DFT results

formula	symmetry	system	method	remark	result
orthorhombic Ba₂CuO₃	No. 71	Cu-site Be, substituted fraction x = 1/5	r²SCAN+SOC	doubtful: a missing or small moment may come from starting with too little spin, or none	mean density of states in a window of roughly ±0.4 eV centred on EF 0.061 states/eV per atom
monoclinic MgZnSnO₄	No. 8	neutral Mg vacancy (6-fold site), 28-atom supercell	optPBE-vdW	-	computed maximum gap around the Fermi energy 0.735 eV; computed ε(lowest unoccupied) − ε(highest occupied) 0.000 eV
monoclinic Al₂Te₅	No. 12	sheet, 3-layer slab	HSE06+D3	-	ionization potential (IP) 5.19 eV
monoclinic Bi₃SbS₂Se₄	No. 6	-	DD-r²SCANH	-	computed electronic band gap 1.04 eV
ScNiPt3Au	R3m	-	r2SCAN	-	density ρ 15.36 g/cm³; ⟨dNN⟩ 2.636 Å; cell parameter a 5.281 Å; c 11.89 Å; mean nearest-neighbour (NN) distance of nickel for a coordination number of 6 2.501 Å; mean nearest-neighbour (NN) distance of platinum for a coordination number of 6 2.594 Å
tetragonal Pt₃Cu	No. 123	(110)-oriented surface, 9.7 Å thick film	vdW-DF3-opt2	-	WF 5.78 eV
tetragonal La₂AlSi₂	No. 127	neutral La on the Al site, 30-atom supercell	r2SCAN	-	mean radial displacement of the defect's first coordination shell (positive outward) 0.112 Å; maximum atomic displacement in the host lattice 0.151 Å
tetragonal Ta₂WSi₂	No. 127	neutral W vacancy, 30-atom supercell	PBEsol	-	mean density of states in a window of roughly ±0.4 eV centred on EF 0.538 states/eV per atom
rhombohedral Mn₂AuC	No. 166	-	r2SCAN	-	mean density of states in a window of roughly ±0.4 eV centred on EF 0.383 states/eV per atom; spin polarisation near the Fermi level -45.53 %; largest local magnetic moment (spin contribution) 2.829 Bohr magnetons
monoclinic K₃BP₂	No. 15	neutral B vacancy, 24-atom supercell	HSE06	-	computed maximum gap around the Fermi energy 0.868 eV; computed ε(lowest unoccupied) − ε(highest occupied) 0.868 eV; net spin magnetic moment per cell 1 Bohr magnetons; largest local magnetic moment (spin contribution) 0.184 Bohr magnetons
monoclinic Sn₂Ge₃	No. 5	Sn-site Sb (next to 2 Ge and 2 Sn), substituted fraction x = 1/12	HSE06	-	mean density of states in a window of roughly ±0.4 eV centred on EF 0.169 states/eV per atom
KGaPo2	I4/mcm	-	r2SCAN	-	V/N 35.1 A^3/atom
monoclinic Sc₂InN₃	No. 10	neutral In vacancy, 24-atom supercell	r2SCAN	-	net spin magnetic moment per cell 2.938 Bohr magnetons; largest local magnetic moment (spin contribution) 0.531 Bohr magnetons
triclinic ZrS₂Br₂	No. 2	sheet, 1L nanosheet	MGGAC	-	computed smallest direct gap 2.103 eV
orthorhombic BaInP	No. 62	P-site Sb, substituted fraction x = 1/8	GAM	doubtful: it includes the strain energy of another functional's geometry	energy of substitution 0.23 eV
monoclinic Sn₃GeSSe₇	No. 8	Se-site Sb (site 6 of 7), substituted fraction x = 1/21	r²SCAN+D3(BJ)	-	energy of substitution 1.90 eV
cubic MgPdNiIn	No. 216	Pd-site Cu, x_Cu = 12.5%	BLYP	-	mean density of states in a window of roughly ±0.4 eV centred on EF 0.514 states/eV per atom
triclinic InMnF₃	No. 2	-	LDA	not the ground state	largest local magnetic moment (spin contribution) 4.855 Bohr magnetons
Co3Si	Cmcm	(010) surface, 7.3 Å film	BEEF-vdW	-	WF 4.99 eV
orthorhombic La₃YBiSb₃	No. 38	-	PET-OMat-S (machine-learned potential)	-	shear modulus (VRH average) 25.57 GPa; E_VRH 65.59 GPa; largest normal-mode wavenumber at the simulation cell's Brillouin-zone center 145.7 cm⁻¹; energy relative to the composition-weighted average of La₃YSb₄ and La₃YBi₄ in their Cmmm forms 0.275 meV/atom; Hill-averaged Poisson ratio 0.283; longitudinal wave speed cL in a polycrystal 3.592 km s⁻¹
trigonal Ga₆P₅As	No. 157	P-site N (site 1 of 2), substituted fraction x = 1/15	HSE06	-	computed maximum gap around the Fermi energy 1.373 eV; computed ε(lowest unoccupied) − ε(highest occupied) 1.373 eV
trigonal Ge₅Si	No. 157	Si-site Al, substituted fraction x = 1/6	r2SCAN	doubtful	energy of substitution 0.06 eV
monoclinic Sr₃Au₄Cu₂	No. 12	(110)-oriented surface, 8.3 Å thick film	r²SCAN+D3(BJ)-ATM+SOC	-	mean density of states in a window of roughly ±0.2 eV centred on EF 0.373 states/eV per atom
triclinic Sr₃Sn₁₂P₂Se₁₃	No. 1	two solute atoms far from each other	r2SCAN	-	shortest P–P distance 6.071 Å